According to SevenNet-l3i5 (machine-learned potential), As_Se in VSe2 (vanadium diselenide) in P-3m1 (+1.5% biaxial strain in the (0001) plane, 1/16 doping) (remark: doubtful: it includes the strain energy of another functional's geometry) has a substitution energy of 0.92 eV. According to PET-MAD-S 1.6 (machine-learned potential), Ge_N (next to 1 Al and 5 Sc) in ordered Sc0.75Al0.25N in Cmmm (site fraction 1/16) has a substitution energy of 8.29 eV. According to GGA-PBE, the (110) surface of zinc-blende GaBi in F-43m (17.9 Å film) has a calculated band gap of 0.00 eV. According to GGA-PBEsol, Mn_Ta in C2 Ta1 V1 in I41/amd (site fraction 1/8) has a lattice constant a of 4.287 Å, a lattice constant c of 8.531 Å, a mean distance from the doped site to its 6 nearest neighbours of 2.091 Å and a change in volume per atom of -1.644 %. According to PW91, a Pd1 Si2 Ti1(010) slab in P21/m (7.0 Å thick layer) has a work function of 4.35 eV. According to r²SCAN, the (001) surface of ReSTe in F-43m (5.0 Å film) has a work function of 4.85 eV. According to RPBE, a Cd1 Hg1 Se1 Te1(11-20) slab in R3m (4.5 Å thick layer) (remark: doubtful: it includes the strain energy of another functional's geometry) has a surface energy of 0.07 J/m². According to SevenNet-l3i5+D3(BJ) (machine-learned potential), Bi1 Sb3 Te6 in Cm has a volume of 32.0 Å³ per atom. At the GGA-PBE level, an Al4 Cu1 Ru1(100) slab in P21/m (4.1 Å thick layer) (remark: doubtful: it includes the strain energy of another functional's geometry) shows a surface energy of 1.50 J/m². At the GGA-PBE level, a sheet of Bi2 S3 Sb2 Se1 Te2 (remark: doubtful) shows an electron affinity of 4.78 eV. According to rev-vdW-DF2, neutral V_Te in Pt1 Te1 in R-3m (28-atom host supercell) has a density of states within about 0.4 eV of the Fermi level of 0.503 states/eV per atom. At the GGA-PBEsol level, N_O in Bi1 Cu1 O1 Te1 in P4/nmm (12.5% N substitution) shows a density of states within about 0.4 eV of the Fermi level of 0.167 states/eV per atom.